DFT results

1. amorphous SiO2 with 4.1 OH/nm², RuO4 adsorbed on a full inhibitor layer of methanesulfonic acid (bound by MeSO3H + OH* → CH3SO3* + H2O; 3.4 per nm²), less one molecule per cell,, 1.45 nm² cell, gas at 10 Pa: transition-state theory on optB88-vdW//r²SCAN+rVV10 (remark: not checked against measurements; one patch of a glass that a learned potential made; the slab has a lower form; with estimated vibrations) log10 of the equilibrium site occupancy (fraction of sites) by the intact molecule at 250 °C, neglecting reactions -5.8